First-principles data

Formula	Case	Functional	Remark	Result
near-interface interstitial O atom in the Al2O3-on-Al0.25Ga0.75N(0001) stack	4.8 Å into the Al0.25Ga0.75N from interface 1, the Ga face, (0001), of Al0.25Ga0.75N against Al2O3, bonded to 2 Al + 2 Ga at charge +2, bonded to 3 Al at charge -2, Fermi level at the VBM of Al0.25Ga0.75N, against O2 molecules	DFT-HSE06	one site in one model; includes a wider rearrangement of the stack; the defect moves or rebonds away from this site; not checked against measurements	ΔH_f (q = +2) -1.50 eV; ΔH_f (q = +1) -0.07 eV; ΔH_f (q = 0) 0.89 eV; ΔH_f (q = -1) 4.56 eV; ΔH_f (q = -2) 7.14 eV
AlH(iPr-amd) adsorbed on Al-terminated NiAl(100)	iPr-amd: N,N'-diisopropylacetamidinate	RPBE//rev-vdW-DF2	the same calculation in rev-vdW-DF2 missed its lab check	formation energy relative to Al(s), CH4(g), NH3(g) and H2(g) 7.27 eV
chlorine-on-oxygen substitutional defect in amorphous indium-gallium-zinc oxide (In:Ga:Zn molar ratio of 1:1:2)	O site originally coordinated by three Zn (1.93, 2.01, 2.11 Å) and one In (2.08 Å), E_F at the CBM, relative to ½Cl2 and ½O2	DD-PBE0	a learned potential made the glass; not checked against measurements; one site in one model; includes a lasting rearrangement of the glass	charged-state formation energy (q = +1) 1.54 eV
Ir(CH2CHCH2)(CH2CHCH) adsorbed on Al/Ir-terminated IrAl(110) precovered with 5.9 AlCl per nm²	1.02 nm² cell	RPBE//rev-vdW-DF2	the same calculation in rev-vdW-DF2 missed its lab check on clean surfaces; the layer rearranges into a higher form than its reference, and a lower one may exist; an adsorbed state may be short-lived	formation energy referenced to solid Ir and gas-phase CH4 and H2 10.65 eV; change in adsorbate binding energy from the clean surface (positive = weakened, negative = strengthened) 3.80 eV
O-vacancy defect close to the Al2O3-on-InP(001) interface (InP termination: In)	5.8 Å into the amorphous Al2O3 from interface 1, the upper cation-terminated (001) face of InP against Al2O3, at a site bonded to 3 Al, Fermi level at the VBM of InP, against O2 molecules	DFT-r2SCAN	one site in one model; not checked against measurements	ΔH_f (q = +1) 5.05 eV; ΔH_f (q = 0) 6.78 eV
CH3CCHC(CH3)O adsorbed on Al/Cu-terminated θ-CuAl2(101)	-	r²SCAN+rVV10//rev-vdW-DF2	the same calculation in rev-vdW-DF2 missed its lab check; the surface itself rearranges	formation energy E_f with respect to gaseous CH4, H2O and H2 4.64 eV
atomic H adsorbed on Si-terminated tetragonal MoSi2(112) precovered with 4.8 H per nm²	1.65 nm² cell	r²SCAN+rVV10//rev-vdW-DF2	the same calculation in rev-vdW-DF2 missed its lab check on clean surfaces	formation energy with H2(g) as the reference state -0.35 eV
Mo_Al near the a-Al2O3/monolayer MoS2 interface	2.0 Å into the amorphous Al2O3 from interface 1, at a site bonded to 4 O, Fermi level at the VBM of monolayer MoS2, against bcc Mo and fcc Al	r²SCAN+rVV10	one site in one model; includes a wider rearrangement of the stack; the defect moves or rebonds away from this site; not converged with the cell's size; an unsure charge correction; not checked against measurements	ΔH_f (q = +3) 0.83 eV
SiH3SiH2SiH2 adsorbed on Ru/Si-terminated CsCl-type RuSi(110) precovered with 14.4 Si per nm²	0.97 nm² cell	r²SCAN+rVV10//rev-vdW-DF2	the same calculation in rev-vdW-DF2 missed its lab check on clean surfaces; the surface itself rearranges	reaction energy of formation from gaseous SiH4 and gaseous H2 -0.47 eV
interstitial O near the interface of Al2O3 on cation-terminated In0.5Ga0.5As(001)	6.0 Å into the In0.5Ga0.5As from interface 2, the lower cation-terminated (001) face of In0.5Ga0.5As against Al2O3, bonded to 1 As + 1 Ga + 1 In at charge +2, bonded to 2 Ga + 2 In at charge -2, Fermi level at the VBM of In0.5Ga0.5As, against O2 molecules	DFT-HSE06	one site in one model; its depth differs with its charge; not checked against measurements	ΔH_f (q = +2) -1.22 eV; ΔH_f (q = +1) -0.95 eV; ΔH_f (q = -2) 1.07 eV
NH2NH adsorbed on Mo(321) precovered with 1.2 PhEt per nm²	1.67 nm² cell, PhEt: ethylbenzene	optB88-vdW//rev-vdW-DF2	the same calculation in rev-vdW-DF2 missed its lab check on clean surfaces	reaction energy of formation from gaseous NH3 and gaseous H2 -0.28 eV
Si on Hf's site near the interface of orthorhombic Hf0.5Zr0.5O2(100) on amorphous SiO2	4.5 Å into the orthorhombic Hf0.5Zr0.5O2 from interface 1, at a site bonded to 7 O, Fermi level at the VBM of orthorhombic Hf0.5Zr0.5O2, against Si and hcp Hf	DFT-r2SCAN	one site in one model; not checked against measurements	ΔH_f (q = 0) 4.50 eV; ΔH_f (q = -1) 8.73 eV; ΔH_f (q = -2) 12.84 eV
Ti(N(CH3)2)Cl adsorbed on Si/Ti-terminated C54-TiSi2(131) (axes a < b < c)	-	optB88-vdW//rev-vdW-DF2	the same calculation in rev-vdW-DF2 missed its lab check	formation energy relative to Ti(s), CH4(g), NH3(g), HCl(g) and H2(g) -2.94 eV
interstitial H near SiO2 on polar Al0.25Ga0.75N faces	0.0 Å into the amorphous SiO2 from interface 2, the N face, (000-1), of Al0.25Ga0.75N against SiO2, bonded to 1 O at charge +1, bonded to 1 N at charge -1, Fermi level at the VBM of Al0.25Ga0.75N, against H2 molecules	DFT-r2SCAN	one site in one model; its depth differs with its charge; not checked against measurements	ΔH_f (q = +1) -1.80 eV
ScBr2 adsorbed on the (010) surface of ScSi with mixed Sc/Si termination (lattice parameters c < a < b)	-	RPBE//rev-vdW-DF2	the same calculation in rev-vdW-DF2 missed its lab check	formation energy referenced to solid Sc and gas-phase HBr and H2 -4.55 eV
RhCl(PF3) on the (100) surface of rhodium	-	optB88-vdW//rev-vdW-DF2	the same calculation in rev-vdW-DF2 missed its lab check	formation energy relative to Rh(s), HCl(g), HF(g), PH3(g) and H2(g) -3.87 eV
interstitial F in amorphous Ga-Zn oxide (Ga:Zn = 5:1)	at a site where it rests at charge -1 as a fluoride ion, with F bonded to Ga at 1.94 Å, Ga at 1.96 Å, Fermi level at the conduction band minimum, against ½F2	DFT-r2SCAN	a learned potential made the glass; not checked against measurements; one site in one model	charged-state formation energy (q = -1) -3.47 eV
Rh(CH2CHCH2) on the Si-terminated RhSi(011) surface (MnP type, axes b < a < c) with a precoverage of 15.2 Si per nm²	cell cross-section 1.58 nm^2	r²SCAN+rVV10//rev-vdW-DF2	the same calculation in rev-vdW-DF2 missed its lab check on clean surfaces	formation energy referenced to solid Rh and gas-phase CH4 and H2 1.44 eV; change in adsorbate binding energy from the clean surface (positive = weakened, negative = strengthened) -0.85 eV
H/RuAl(100) (adatom, Al-terminated surface, preadsorbed I at 3.7 nm⁻²)	cell cross-section 1.07 nm^2	rev-vdW-DF2	this method missed its lab check on clean surfaces	formation energy with H2(g) as the reference state -0.18 eV; change in adsorbate binding energy from the clean surface (positive = weakened, negative = strengthened) 0.01 eV
interstitial H near Si3N4 on polar GaN faces	5.0 Å into a-Si3N4, interface 1 = Ga-face (0001) GaN in contact with Si3N4, 1 N bonding in the +1 charge state, 1 Si bonding in the -1 charge state, Fermi energy at the GaN VBM, H2 molecules as reference	DFT-HSE06	one site in one model; its depth differs with its charge; not checked against measurements	ΔH_f (q = +1) -2.63 eV
Ga replacing Si near the interface of Si3N4 on the polar Al0.25Ga0.75N surfaces	5.6 Å into the amorphous Si3N4 from interface 1, the metal face, (0001), of Al0.25Ga0.75N against Si3N4, at a site bonded to 4 N, Fermi level at the VBM of Al0.25Ga0.75N, against α-Ga and Si	DFT-r2SCAN	one site in one model; not checked against measurements	ΔH_f (q = 0) 1.82 eV; ΔH_f (q = -1) 2.95 eV
interstitial H near the interface of amorphous Al2O3 on ZnO(11-20)	2.3 Å into the ZnO from interface 1, bonded to 1 O at charge +1, bonded to 2 Zn at charge -1, Fermi level at the VBM of ZnO, against H2 molecules	DFT-r2SCAN	one site in one model; not checked against measurements	ΔH_f (q = +1) -1.66 eV; ΔH_f (q = 0) 2.38 eV; ΔH_f (q = -1) 3.07 eV
Cl interstitial in 4:1:1 (In:Ga:Zn) amorphous In-Ga-Zn oxide	at a site where it rests at charge -1 as a chloride ion, with Cl bonded to In at 2.60 Å, In at 2.77 Å, In at 2.85 Å, In at 2.87 Å, Fermi level at the conduction band minimum, against ½Cl2	DFT-HSE06	a learned potential made the glass; not checked against measurements; one site in one model	charged-state formation energy (q = -1) -0.22 eV
CH3CHI adsorbed on the (111) surface of Ir precovered with 2.5 Me-amd per nm²	1.61 nm² cell, Me-amd: N,N'-dimethylacetamidinate	optB88-vdW//rev-vdW-DF2	the same calculation in rev-vdW-DF2 missed its lab check on clean surfaces	formation energy E_f with respect to gaseous CH4, HI and H2 0.59 eV